Computed values

transition state for the gas-phase protolysis reaction Zn(C$_{2}$H$_{5}$)(OH) + H$_{2}$O → Zn(OH)$_{2}$ + C$_{2}$H$_{6}$, singlet PES
functional: ωB97X-D3(BJ)
Zn-C distance (breaking bond): 2.16 Å
Zn-C Mayer bond order (breaking bond): 0.56
H-O distance (breaking bond): 1.24 Å
H-O Mayer bond order (breaking bond): 0.43
Zn-O distance (forming bond): 2.00 Å
Zn-O Mayer bond order (forming bond): 0.47